Q: What does DFT (r2SCAN) give for the 13 non-hydroxyl O atoms (those within 4 Å of the defect) at interstitial H (charge +1; as a hydroxyl; nearest metals Ga at 2.3 Å, In at 2.8 Å, In at 2.9 Å, In at 3.2 Å and In at 3.3 Å) in low-density a-InGaZnO<sub>4</sub> model with ρ = 5.53 g·cm⁻³ (remark: not checked against measurements; a learned potential made the glass; without the cell's charged background, about 0.2 eV higher per unit of positive charge)?
A: The mean initial-state O 1s binding-energy shift (relative to the same atoms without the defect) is 0.14 eV.

Task: estimate the DFT (r2SCAN) result for the 96 O atoms in amorphous InGaZnO_x (In/Ga/Zn molar ratio 3/1/2) (defect-free quenched configuration #4) (remark: not checked against measurements; a learned potential made the glass).
Answer: mean initial-state O 1s binding-energy shift (of the 7 bonded to 3 In, relative to the mean of all) -0.33 eV, mean initial-state O 1s binding-energy shift (of the 7 bonded to 3 In and 1 Ga, relative to the mean of all) 0.18 eV, mean initial-state O 1s binding-energy shift (of the 16 bonded to 3 In and 1 Zn, relative to the mean of all) 0.04 eV, mean initial-state O 1s binding-energy shift (of the 6 bonded to 4 In, relative to the mean of all) -0.02 eV, mean initial-state O 1s binding-energy shift (of the 5 bonded to 1 In, 1 Ga and 1 Zn, relative to the mean of all) -0.15 eV and mean initial-state O 1s binding-energy shift (of the 4 bonded to 1 In, 1 Ga and 2 Zn, relative to the mean of all) 0.24 eV